First-principles data

trigonal C1 Hf4 N1 Si2 (P-3m1, No. 164) by HSE12s => atomic volume 15.1 A^3/atom
monoclinic Al1 Cr2 In1 Se6 (Cm, No. 8), (001)-layered antiferromagnetic order by LDA => magnetic moment per atom 0.00 Bohr magnetons per atom
GeSe (P63/mmc), at 2 GPa by WC => average DOS within approximately ±0.2 eV of the Fermi level 0.164 states/eV per atom, avg. Fermi velocity vF 6.701 10⁵ m/s
tetragonal Al2 Co1 Fe1 Ir2 Zr2 (P-4m2, No. 115), [001] axis strained uniaxially by +1% by r2SCAN => atomic volume 15.0 A^3/atom
rhombohedral Co1 Pd1 (R-3m, No. 166), pressurized to 12 GPa by MN15-L => magnetic moment per atom 1.12 Bohr magnetons per atom; vs experiment: Co1 Pd1 (phase not stated) at ambient pressure: saturation moment per atom = 1.16 μB
tetragonal Mn2 Pb2 Yb1 (I4/mmm, No. 139) by PBEsol (remark: not the ground state) => density ρ 10.78 g/cm³, mean nearest-neighbor separation 2.777 angstrom, cell length a 4.091 angstrom, lattice parameter c 12.84 angstrom, ⟨d⟩ from the Pb site to its 5 NNs 2.730 angstrom
rhombohedral C3 Hf4 O1 (R-3m, No. 166) by PBEsol => average DOS within approximately ±0.2 eV of the Fermi level 0.278 states/eV per atom
cubic Rh3 W1 (Pm-3m, No. 221) by PBEsol => bulk modulus 319 GPa